r2SCAN predicts that X2-Sc2SiO5 [C2/c] has a C$_{11}$ of 275 GPa, a C$_{12}$ of 106 GPa, a C$_{13}$ of 112 GPa, a C$_{22}$ of 273 GPa, a C$_{23}$ of 64.2 GPa and a C$_{33}$ of 161 GPa.
r2SCAN predicts that La6Mg5Sn [Cmmm] has a calculated energy band gap of 0.00 eV.
r2SCAN predicts that AuBa$_2$In$_{12}$ [P4/nbm, tetragonal] has a formation energy from the elements of -0.39 eV per atom.
r2SCAN gives AgS$_4$Y$_6$ [Cmcm, orthorhombic] a mean Bader charge on silver atoms of -2.40 e, a mean Bader charge on yttrium atoms of 1.55 e and a mean Bader charge on sulfur atoms of -1.73 e.
r2SCAN predicts that Al$_2$Ca$_2$Zn$_{15}$ [R$\bar{3}$m, rhombohedral] has an interband contribution to ε$_2$ at 3 eV of 15 and an interband contribution to ε$_2$ at 5 eV of 3.5.
r2SCAN predicts that ordered Hf$_{1.5}$Zr$_{1.5}$In [Pmmm, orthorhombic] has a C$_{11}$ of 157 GPa, a C$_{12}$ of 76.6 GPa, a C$_{13}$ of 80.6 GPa, a C$_{22}$ of 157 GPa, a C$_{23}$ of 78.7 GPa and a C$_{33}$ of 156 GPa.
HSE06 predicts that C$_{13}$H$_{12}$CuN$_2$O$_8$ [P$\bar{1}$, triclinic] has a calculated minimum direct band gap of 3.86 eV.
r2SCAN gives NbPt3Zn2 [P4/mmm] a C$_{11}$ of 359 GPa, a C$_{12}$ of 107 GPa, a C$_{13}$ of 174 GPa, a C$_{33}$ of 262 GPa, a C$_{44}$ of 106 GPa and a C$_{66}$ of 66.7 GPa.
r2SCAN predicts that the 193Ir Mössbauer parameters of Ga$_3$IrSn$_2$Y$_3$ [P$\bar{6}$2m, hexagonal] has an Ir Mössbauer shift δ (w.r.t. Ir metal) of 0.46 mm/s.
HSE06 predicts that SmP5O14 [P21/c] (remark: 4f levels left out) has a calculated minimum direct band gap of 7.54 eV.
r2SCAN+rVV10 predicts that TiTeS [P21/m] has an unscreened plasma frequency of 1.77 eV, an RMS Fermi velocity of 3.60 ×10⁵ m/s, a bulk resistivity × electron mean free path of 63.5 ×10⁻¹⁶ Ω m², a lowest free-carrier plasma energy of 0.68 eV, an ω$_p$,max of 2.32 eV and a ρ$_{0λ}$ along the best axis of 44.5 ×10⁻¹⁶ Ω m².
r2SCAN gives DyP$_5$ [P2$_1$/m, monoclinic] a volume of 20.3 Å^3/atom.
r2SCAN predicts that BaIn$_3$Mg$_3$ [Pmmn, orthorhombic] has a bandwidth of hyperbolic dispersion of 0.00 eV and a mean interband ε″ (800–2500 nm) of 30.
r2SCAN predicts that Pt$_4$Si$_4$Y$_3$ [Immm, orthorhombic] has a bandwidth of hyperbolic dispersion of 0.00 eV and a mean interband ε″ (800–2500 nm) of 31.
r2SCAN+rVV10 predicts that C$_{16}$H$_{13}$ClO$_3$ [P$\bar{1}$, triclinic] has a Cl 3p orbital occupancy per atom of 5.1 and a Cl 3p-band center vs. VBM (occupied states) of -3.73 eV.
HSE06 predicts that F$_6$LiRbSi [P312, trigonal] has a calculated energy band gap of 9.32 eV.